DFT results

amorphous SiO2 surface bearing 4.1 OH groups per nm², reaction Mo(CO)6 → Mo(CO)5* + CO at a full inhibitor layer of (dimethylamino)trimethylsilane (bound by SiMe3(NMe2) + H* → SiC3H9* + C2H7N; 2.8 per nm²), less one molecule per cell,, 1.45 nm² cell by optB88-vdW//r2SCAN+rVV10 (remark: not checked against measurements; one patch of a glass that a learned potential made; the slab has a lower form) -> apparent barrier (transition state vs. separated reactants) 0.56 eV, activation barrier relative to the adsorbed state 1.36 eV, ΔE‡ shift of the TS level by the inhibitor (inhibited − uninhibited, best site on each) 0.42 eV, reaction energy with the products still adsorbed, referenced to the separated reactants 0.30 eV, ΔE_rxn (separated reactants → separated products) 0.54 eV